Task: estimate the vdW-DF-cx result for rhombohedral Pb4SnS4Se [No. 166] (-1% isotropic strain within the (0001) plane).
Answer: energy relative to the unstrained cell 1.328 meV/atom and mean in-plane stress, positive in tension -0.797 GPa